First-principles data

HSE06 predicts that Mn substituting for Ti in ilmenite NiTiO3 in R-3 (12.5% Mn) (remark: not the ground state) has a calculated widest gap near the Fermi level of 3.540 eV, a calculated gap between filled and empty levels of 3.540 eV, a net spin moment of the cell of 19 μB and a largest spin moment on one atom of 2.797 μB.

B3LYP gives Al4P3As in P3m1 a calculated widest gap near the Fermi level of 2.991 eV and a calculated gap between filled and empty levels of 2.991 eV.